Compound & Case & Theory & Remark & Activation barrier in the forward direction [eV] & ΔE$_{rxn}$ [eV] \\
\hline
O vacancy near the interface of SiO$_{2}$ on Si$_{0.75}$Ge$_{0.25}$(001) at the in-plane lattice constant of Si & 5.7 Å into the amorphous SiO2 from interface 1, total charge 0, reaction: Si-Si + a free H atom → Si• + H-Si, or a bridge of H & DFT (r2SCAN) & one path at one site in one model; the start is hardly a minimum; not checked against measurements & 0.00 & -1.70 \\